Calculated properties

r2SCAN run on HfTa2C3 (Immm), (010) surface, 4.5 Å film finished: DOS within ~0.2 eV of EF = 0.384 states/eV per atom
PBE run on orthorhombic Li2CuO2(010) surface (Immm), 5.5 Å thin film finished: DOS within ~0.2 eV of EF = 0.688 states/eV per atom
PBEsol run on Heusler LiPd2Ge(110) surface (Fm-3m), 4.2 Å thin film finished: DOS within ~0.2 eV of EF = 0.418 states/eV per atom
r2SCAN run on orthorhombic Ta2MoCN2(010) surface (Amm2), 13.6 Å thin film finished: DOS within ~0.2 eV of EF = 0.391 states/eV per atom